DFT results

* Cd4HgS3Se2 (R3m), (010) surface plane, 8.4 Å slab: vdW-DF2 ionization potential (IP) 5.9 eV
* CuSbTe (Pnma), (001) surface plane, 9.0 Å slab: HSE06 calculated band-gap energy 0.0 eV
* HfTi3N (Amm2): PBEsol (remark: doubtful: the cell and its end members may not have kept one structure) formation energy referenced to the Cmmm phases of Ti4N and Hf4N 37.06 meV per atom
* SiTe (silicon monotelluride) (Cmc2_1), S substituting for Te, 8.33% S-doped: r²SCAN+D4 calculated largest E_g near the Fermi energy 0.719 eV, calculated highest occupied to lowest unoccupied eigenvalue gap 0.719 eV; vs experiment: undoped SiTe (amorphous): optical gap = 1.24 eV (mobility edge to mobility edge transition, pump-probe reflectivity)
* Ra2AuO3 (Immm), (001) surface, 6.7 Å film: PBEsol calculated band-gap energy 0.0 eV
* Al4Sb3P (P-43m): evGW0@r²SCAN calculated band-gap energy 1.7 eV
* TiSiO4 (titanium orthosilicate) (P6_3mc): HSE06 calculated largest E_g near the Fermi energy 5.820 eV, calculated highest occupied to lowest unoccupied eigenvalue gap 5.820 eV
* RuIr2NiAl4 (P4mm), Ag substituting for Ir (14-fold site), substituted fraction x = 1/8: r²SCAN+SOC ΔE_sub 2.5 eV